## the gas-phase dissociative ionization e⁻ + RhCp(NH3) → RhCp + NH3⁺ + 2 e⁻
CCSD(T)//ωB97X-D3(BJ) results
remark: not checked against measurements
thermodynamic energy threshold E_thr at 0 K: 11.30 eV